Calculated properties

With B2GP-PLYP-D3(BJ)//ωB97X-D3(BJ), we obtain for the gas-phase dissociative electron attachment e⁻ + IrMeCl → IrMe⁻ + Cl (remark: not checked against measurements; a ground state's spin is unsure; spin-contaminated) a minimum energy thermochemically required for the reaction at 0 K of 2.25 eV.

Calculations on the gas-phase ion-pair dissociation e⁻ + SeO2F → SeOF⁺ + O⁻ + e⁻ with ωB97M-V//ωB97X-D3(BJ) (remark: not checked against measurements) yield a minimum energy thermochemically required for the reaction at 0 K of 10.78 eV.

With r²SCAN-D4//ωB97X-D3(BJ), we obtain for the gas-phase dissociative electron attachment e⁻ + Ru(OMe)2 → Ru(OMe) + OCH3⁻ (remark: not checked against measurements) a minimum energy thermochemically required for the reaction at 0 K of 2.09 eV.

Calculations on the gas-phase dissociative ionization e⁻ + GeF(NH2)3 → GeF(NH2)2⁺ + NH2 + 2 e⁻ with ωB97M-V//ωB97X-D3(BJ) (remark: not checked against measurements) yield a minimum energy thermochemically required for the reaction at 0 K of 10.87 eV.

With ωB97M-V//ωB97X-D3(BJ), we obtain for the gas-phase dissociative ionization e⁻ + SiF3(StBu) → SiF3⁺ + StBu + 2 e⁻ (remark: not checked against measurements) a minimum energy thermochemically required for the reaction at 0 K of 13.15 eV.

Calculations on the gas-phase dissociative ionization e⁻ + GeMe3(OPh) → GeMe3⁺ + OPh + 2 e⁻ with ωB97M-V//ωB97X-D3(BJ) (remark: not checked against measurements) yield a minimum energy thermochemically required for the reaction at 0 K of 9.60 eV.

With CCSD(T)//ωB97X-D3(BJ), we obtain for dissociative electron capture by gaseous MoH2Cl2 to give MoHCl2⁻ and atomic hydrogen (remark: not checked against measurements) a minimum energy thermochemically required for the reaction at 0 K of 0.01 eV.

Calculations on the gas-phase dissociative ionization e⁻ + CoCp(CO)2 → Co(CO)2⁺ + Cp + 2 e⁻ with PBE0-D3(BJ)//ωB97X-D3(BJ) (remark: not checked against measurements) yield a minimum energy thermochemically required for the reaction at 0 K of 10.23 eV.

Calculations on the gas-phase dissociative ionization e⁻ + InH(NEtMe) → In(NEtMe) + H⁺ + 2 e⁻ with B2GP-PLYP-D3(BJ)//ωB97X-D3(BJ) (remark: not checked against measurements) yield a minimum energy thermochemically required for the reaction at 0 K of 14.49 eV.

With B2GP-PLYP-D3(BJ)//ωB97X-D3(BJ), we obtain for the gas-phase DEA channel RuI(CO) + e⁻ → RuI⁻ + CO (remark: not checked against measurements; a ground state's spin is unsure) a minimum energy thermochemically required for the reaction at 0 K of 0.39 eV.

With CCSD(T)//ωB97X-D3(BJ), we obtain for the gas-phase ion-pair dissociation e⁻ + NiF3 → NiF2⁺ + F⁻ + e⁻ (remark: not checked against measurements) a minimum energy thermochemically required for the reaction at 0 K of 10.69 eV.

Calculations on the gas-phase dissociative electron attachment e⁻ + MoPhCl5 → MoPhCl4 + Cl⁻ with PBE0-D3(BJ)//ωB97X-D3(BJ) (remark: not checked against measurements) yield a minimum energy thermochemically required for the reaction at 0 K of -2.36 eV.